DFT results

Rb2MoO2F4 (Cmc21) / DFT (r2SCAN) / electron DOS effective mass: 30 m0 / NC (300 K): 4.1e+21 cm⁻³ / energy separation to the next conduction band: 0.00 eV / effective mass of a hole (m*h): 12 m0 / valence-band density-of-states effective mass: 19 m0 / effective DOS Nv (T = 300 K): 2.1e+21 cm⁻³